Calculated properties

Calculations on the second intermediate in the aqueous cleavage of the Si-N bond of Si(NHSiH3)3-NH2 (a cluster model of silicon nitride) by HO2⁻ (keeping its O-O bond) (3 further explicit waters, etchant at 1 mol/L, associative path; at this point: adduct) with B3LYP-D4/C-PCM yield a length of the Si–N bond to the leaving group of 2.038 angstrom, a Si–O bond distance (new bond) of 1.764 angstrom and an angle between the newly formed bond and the leaving-group bond of 176 degrees.
Calculations on interstitial Co in alpha-Ga2O3 in R-3c with HSE (remark: a lower state may be missing; this method missed its lab check on levels) yield an emission bandwidth at 300 K for hole capture by a center of charge +1 of 0.72 eV.
With B2GP-PLYP-D3(BJ)//ωB97X-D3(BJ), we obtain for gaseous SF5Cl (name: chloropentafluorosulfur) an ionization energy (adiabatic) of 11.81 eV and an AEA of 2.66 eV.
With a collision-limit estimate on ωB97M-V//PBE0-D3(BJ) with Lindemann falloff, we obtain for the gas-phase reaction CH3NC(CH3)NCH2 → CH3CNCH3 + CH2N (remark: not checked against measurements) a log₁₀ k_ub (s⁻¹), upper bound at T = 300 °C and p(N2) = 100 Pa of -9.1.